orthorhombic Nb4Pt in Fmmm | r2SCAN | volume: 17.4 Å³ per atom
tetragonal B2PbS4 in I422 | PBEsol | calculated band gap: 2.48 eV
rhombohedral Cd5S4Se in R3m | PET-OMat-S (machine-learned potential) | volume: 26.9 Å³ per atom
rhombohedral Al3GaP2Sb2 in R3m | SevenNet-0 (machine-learned potential) (remark: without LO-TO splitting) | top optical phonon: 419 cm⁻¹
tetragonal AsB4P2Sb in P-4m2 | r2SCAN | volume: 13.6 Å³ per atom
orthorhombic AsCdPSn in I212121, (100) in-plane biaxial strain of +1% | r2SCAN+D3(BJ)-ATM | volume: 26.8 Å³ per atom
orthorhombic I3Rb2Tl in Immm, (001) in-plane biaxial strain of -0.75% | r2SCAN (remark: without LO-TO splitting) | top optical phonon: 92 cm⁻¹
TaWInC in P-6m2 | PET-MAD-S 1.6 (machine-learned potential) | lowest optical phonon at the zone centre (negative if imaginary): 47.38 cm⁻¹
NaLi2YP2 in P-3m1 | HSE06 | mean electron mass: 0.44 electron masses
Rh2Cu3 in R-3m, +1.5% biaxial strain in the (0001) plane | PBEsol | calculated band gap: 0.00 eV
hexagonal HfInPd in P63/mmc | r2SCAN | density of states within about 0.2 eV of the Fermi level: 0.494 states/eV per atom | Drude plasma energy (mean over directions): 5.419 eV | Drude plasma energy (in the basal plane): 3.570 eV | Drude plasma energy (along c): 7.913 eV | resistivity times mean free path, ρλ (mean over directions): 11.14 10⁻¹⁶ Ω m² | resistivity times mean free path, ρλ (in the basal plane): 24.08 10⁻¹⁶ Ω m²
Fr2WOCl5 in I4mm, +2% biaxial strain in the (001) plane | PBEsol | energy relative to the unstrained cell: 1.281 meV/atom | mean in-plane stress, positive in tension: 0.268 GPa
rhombohedral Ag3Fe3O4 in R-3m, same cell size and shape as Ag3Au3O4 | HSE06 | density of states within about 0.2 eV of the Fermi level: 0.183 states/eV per atom | spin polarisation near the Fermi level: -99.81 % | largest spin moment on one atom: 3.270 μB
tetragonal Al2As2GaP in I-4m2 | LDA | volume: 21.6 Å³ per atom
In4Sb3Bi in P-43m, +1.5% biaxial strain in the (001) plane | BEEF-vdW | volume: 39.0 Å³ per atom
KAgZn3O4 in Cm, +1.6% biaxial strain in the (010) plane | PBEsol | energy relative to the unstrained cell: 3.151 meV/atom | mean in-plane stress, positive in tension: 2.325 GPa
monoclinic FInMoO4 in C2/m, +1.5% [001] uniaxial strain | DD-r2SCANH | calculated band gap: 7.38 eV
ZrNb2W3 in P4/mmm, on the lattice of MoNb2W3 | HISS (remark: without LO-TO splitting) | top optical phonon: 280 cm⁻¹
orthorhombic GePtSi in Pmn21 | MACE-MPA-0 (machine-learned potential) | bulk modulus: 130 GPa
niobium gallium carbide MAX phase in P63/mmc, (11-20) in-plane biaxial strain of +2.4% | HSE06 | volume: 14.8 Å³ per atom
hexagonal BaPt3Si2 in P6/mmm | r2SCAN | density: 11.59 g/cm³ | mean distance to the nearest neighbour: 2.658 Å | lattice constant a: 5.950 Å | lattice constant c: 3.641 Å | mean distance from the Si site to its 6 nearest neighbours: 2.503 Å
InGa2AlP4 in P-4m2, +1% biaxial strain in the (001) plane, other dimensions held | optB86b-vdW | calculated smallest direct gap: 1.222 eV
monoclinic Al3InN3P in Pm, (001) in-plane biaxial strain of -1.5% | PBEsol | energy relative to the unstrained cell: 5.571 meV/atom | mean in-plane stress, positive in tension: -4.259 GPa
BaSr2CaSe4 in P2/m | HSE06 | energy of formation: -2.22 eV per atom